Simulation summary

Bi2Cd2Mg (P-3m1)
functional: r2SCAN
density of states within about 0.2 eV of the Fermi level: 0.217 states/eV per atom

K3O4Br (I4/mmm)
functional: HSE06
density of states within about 0.2 eV of the Fermi level: 1.242 states/eV per atom

AlCuRhSc (F-43m)
functional: PBEsol
density of states within about 0.2 eV of the Fermi level: 0.550 states/eV per atom
mean Fermi velocity: 5.299 10⁵ m/s
shear modulus (Hill average): 49.75 GPa
Young's modulus (Hill average): 133.9 GPa
elastic constant C11: 186.1 GPa
elastic constant C12: 124.5 GPa

TaZrC2 (Pmmn)
functional: HSE12s+SOC
density of states within about 0.2 eV of the Fermi level: 0.220 states/eV per atom

CaMgZn2Al2 (P-3m1), on the lattice of BaMgZn2Al2
functional: PBEsol
density of states within about 0.2 eV of the Fermi level: 0.420 states/eV per atom
Drude plasma energy (mean over directions): 5.414 eV
Drude plasma energy (in the basal plane): 5.463 eV
Drude plasma energy (along c): 5.314 eV
resistivity times mean free path, ρλ (mean over directions): 13.72 10⁻¹⁶ Ω m²
resistivity times mean free path, ρλ (in the basal plane): 13.27 10⁻¹⁶ Ω m²

ordered Mg0.5Cd0.5Cu (Fm-3m)
functional: LDA
density of states within about 0.2 eV of the Fermi level: 0.259 states/eV per atom
mean Fermi velocity: 12.74 10⁵ m/s

Cu2LaCaAs2 (P-3m1)
functional: PBEsol
density of states within about 0.2 eV of the Fermi level: 0.330 states/eV per atom
shear modulus (Hill average): 50.90 GPa
Young's modulus (Hill average): 126.2 GPa
elastic constant C11: 180.8 GPa
elastic constant C12: 57.63 GPa
elastic constant C13: 43.91 GPa

Ru2NiAl3 (P-3m1), +1.5% biaxial strain in the (0001) plane
functional: rSCAN
density of states within about 0.2 eV of the Fermi level: 0.225 states/eV per atom

CuMgCa (P4/nmm)
functional: HSE06
density of states within about 0.2 eV of the Fermi level: 0.579 states/eV per atom

InBa5 (P4/mmm), -2.4% biaxial strain in the (100) plane
functional: HSE06
density of states within about 0.2 eV of the Fermi level: 1.207 states/eV per atom
energy relative to the unstrained cell: 5.476 meV/atom
mean in-plane stress, positive in tension: -0.598 GPa

Fe2Ni (Cmmm)
functional: PBEsol+SOC
density of states within about 0.2 eV of the Fermi level: 1.077 states/eV per atom
largest spin moment on one atom: 2.392 μB
largest orbital moment on one atom, in size: 0.052 μB

InPd2Sr (P63/mmc), +1% uniaxial strain along [11-20]
functional: r²SCAN-L
density of states within about 0.2 eV of the Fermi level: 0.480 states/eV per atom